Ag2MgSiS4 in I-4 by r2SCAN → r2SCAN band gap without spin-orbit coupling 2.26 eV
As1 S4 Sc8 Se3 in R-3m, No. 166 by r2SCAN → N(E_F) 0.50 per eV per atom
Al5 Mn2 Ta1 in I4/mmm, No. 139 by r2SCAN → avg. Im ε_inter for λ from 800 to 2500 nm 34
C1 Ge1 La1 Ru2 in Cmcm, No. 63 by r2SCAN → shortest Ru–C distance 1.86 angstrom, shortest Ru–Ge distance 2.57 angstrom, shortest La–C distance 2.80 angstrom
Cr1 F6 Ti1 in C2/m, No. 12 by r²SCAN+U → ρ 3.37 g/cm^3
B2 Ir1 Pt2 in C2/m, No. 12 by r2SCAN → first-neighbor distance r(B–B) 1.99 angstrom, shortest Pt–B distance 2.08 angstrom, shortest Ir–B distance 2.11 angstrom
P1 S4 Sr6 in Cmcm, No. 63 by r²SCAN+rVV10 → N(E_F) 0.026 per eV per atom
Ce1 Fr1 S2 in P63/mmc, No. 194 by r²SCAN+rVV10 → electron effective mass in the ab plane 0.79 mₑ, electron effective mass along the c axis 0.72 mₑ
Au3 O2 Rb5 in Pbam, No. 55 by r²SCAN+rVV10 → shortest Au–O distance 2.01 angstrom, shortest Rb–O distance 2.68 angstrom, shortest Rb–Au distance 3.41 angstrom
Ag3 Ba2 In1 Zn4 in P-4m2, No. 115 by r2SCAN → average volume of barium atoms by Bader partitioning 27.4 Å3, average volume of silver atoms by Bader partitioning 25.7 Å3, average volume of zinc atoms by Bader partitioning 20.0 Å3, average volume of indium atoms by Bader partitioning 26.5 Å3
C5HF4N in Pnma, No. 62 by r²SCAN+rVV10 → shortest C–H distance 1.08 angstrom, shortest C–N distance 1.31 angstrom, shortest C–F distance 1.34 angstrom
Ir3 Ni1 Sb8 in P2/m, No. 10 by r2SCAN → shortest Ni–Sb distance 2.56 angstrom, shortest Ir–Sb distance 2.62 angstrom